First-principles data

At the PBEsol level, ordered Zr0.125Ti0.875Si (space group Amm2, No. 38) shows a density of states within about 0.4 eV of the Fermi level of 0.590 states/eV per atom.

At the WC level, Ba2In2O5 (space group Ima2) (+2% uniaxial strain along [100]) shows an electron effective mass of 0.24 electron masses.

At the PET-OMat-S (machine-learned potential) level, NaCuVN2 (space group P-4m2, No. 115) shows a volume of 13.7 Å³ per atom.

According to LDA, GeGaSbSe4 (space group I-4m2) has a density of states within about 0.2 eV of the Fermi level of 0.199 states/eV per atom.